- monoclinic TaAg7S6 (Pc, #7), substitutional W impurity at the Ta site (WTa), Δμ at the growth limit of lowest defect ΔH_f: r2SCAN with HSE06 band edges (remark: further charges may be stable) defect formation enthalpy with the Fermi energy at midgap 0.75 eV